Calculated properties

We ran MACE-MPA-0 (machine-learned potential) on NaLuO2(10-10) (space group R-3m, no. 166) (4.8 Å film) and found that its surface energy σ is 1.68 J m⁻².
When ScAg4(110) (space group I4/m, no. 87) (13.8 Å film) is calculated with r2SCAN+SOC (remark: doubtful: it includes the strain energy of another functional's geometry), the surface energy σ is 1.35 J m⁻².
When the (110) surface of ScAg2Zn (space group P4mm) (9.4 Å film) is calculated with r2SCAN+D3(BJ), the surface energy σ is 1.34 J m⁻².
We ran MS-PBEl on the (110) surface of ZrIrCoZn (space group F-43m) (4.3 Å film) (remark: doubtful: it includes the strain energy of another functional's geometry) and found that its surface energy σ is 1.89 J m⁻².
We ran PBEsol on the (010) surface of Ge3SiC (space group Cm) (3.7 Å film) and found that its surface energy σ is 0.78 J m⁻².
We ran r2SCAN on BaLa2Pt(11-20) (space group R-3m, no. 166) (8.4 Å film) and found that its surface energy σ is 0.70 J m⁻².
We ran HSE06 on MgAg2Cu(110) (space group Fm-3m, no. 225) (11.1 Å film) (remark: doubtful: it includes the strain energy of another functional's geometry) and found that its surface energy σ is 0.95 J m⁻².
When calcium iridate(0001) (space group R-3, no. 148) (14.5 Å film) is calculated with PBEsol, the surface energy σ is 0.67 J m⁻².
When the (11-20) surface of SrCaNF (space group R3m) (10.8 Å film) is calculated with r2SCAN, the surface energy σ is 1.10 J m⁻².
We ran PBEsol on Zr3Mn3Ge2Si(10-10) (space group P-62m, no. 189) (17.0 Å film) and found that its surface energy σ is 2.32 J m⁻².
When LaAu6(100) (space group C2/c, no. 15) (7.7 Å film) is calculated with PBEsol, the surface energy σ is 1.10 J m⁻².
We ran r2SCAN+rVV10 on Y4Ge2N(001) (space group I4/mmm, no. 139) (15.1 Å film) and found that its surface energy σ is 1.01 J m⁻².